First-principles data

- ZnO (P63mc) with Ti on 6.25% of the Zn sites (2.6×10²¹ cm⁻³), periodic array of neutral dopants, at the undoped r2SCAN lattice, site symmetry m, no spin-orbit coupling: TASK on r2SCAN geometries (remark: not checked against measurements; another form is close in energy, and other methods may prefer it) M_tot per dopant 1.09 μ_B, local spin moment m_Ti 1.03 μ_B, mag. moment on the atoms bonded to Ti -0.12 μ_B
- Zn2SnO4 (P4122) with Mo on 6.25% of the Zn sites (1.5×10²¹ cm⁻³), periodic array of neutral dopants, site beside 6 O, at the undoped r2SCAN lattice, no spin-orbit coupling: LAK on r2SCAN geometries (remark: not checked against measurements) M_tot per dopant 3.02 μ_B, local spin moment m_Mo 2.53 μ_B, mag. moment on the atoms bonded to Mo 0.14 μ_B
- AlAs:O (F-43m, [O] = 1.4×10²¹ cm⁻³, 6.25% of the As sublattice), regular array of uncharged dopant atoms, r2SCAN-optimized cell of the undoped host, site point group 3m, spin-orbit effects omitted: HSE06 on r2SCAN geometries (remark: not checked against measurements) M_tot per dopant 1 μ_B, local spin moment m_O 0.05 μ_B, mag. moment on the atoms bonded to O 0.16 μ_B
- SiGe (F-43m) with Cd replacing 1.56% of the Ge atoms (3.7×10²⁰ cm⁻³), chemically ordered alloy, periodic neutral impurities, r2SCAN lattice of the undoped host, spin-orbit coupling neglected: TASK on r2SCAN geometries (remark: not checked against measurements; its carriers are neither clearly free nor bound) M_tot per dopant 0.36 μ_B, local spin moment m_Cd 0.04 μ_B, mag. moment on the atoms bonded to Cd 0.07 μ_B
- AlP (F-43m) with C on 6.25% of the Al sites (1.5×10²¹ cm⁻³), periodic array of neutral dopants, at the undoped r2SCAN lattice, no spin-orbit coupling: TASK on r2SCAN geometries (remark: not checked against measurements) M_tot per dopant 0.94 μ_B, local spin moment m_C 0.14 μ_B, mag. moment on the atoms bonded to C 0.18 μ_B
- CdTe (F-43m) with In replacing 6.25% of the Cd atoms (9.0×10²⁰ cm⁻³), neutral dopant repeated periodically, cell clamped at the dopant-free r2SCAN+rVV10 lattice, SO coupling ignored: HSE06 on r2SCAN geometries (remark: not checked against measurements; unreliable, as the coarse k-mesh may polarize the carriers falsely; its carriers are neither clearly free nor bound) M_tot per dopant 1 μ_B, local spin moment m_In 0.27 μ_B, mag. moment on the atoms bonded to In 0.40 μ_B
- AlSb:Sn (F-43m, [Sn] = 1.1×10²¹ cm⁻³, 6.25% of the Al sublattice), neutral dopant in a periodic supercell, lattice parameters fixed at undoped r2SCAN+rVV10 values, -43m site symmetry: DFT-r2SCAN (remark: not checked against measurements; the moment in the relaxation may come from a coarse k-mesh) M_tot per dopant 0.68 μ_B
- SiGe (F-43m) with Mg replacing 3.12% of the Ge atoms (7.3×10²⁰ cm⁻³), chemically ordered alloy, periodic neutral impurities, r2SCAN lattice of the undoped host, spin-orbit coupling neglected: TASK on r2SCAN geometries (remark: not checked against measurements; its carriers are neither clearly free nor bound) M_tot per dopant 1.18 μ_B, local spin moment m_Mg 0.04 μ_B, mag. moment on the atoms bonded to Mg 0.25 μ_B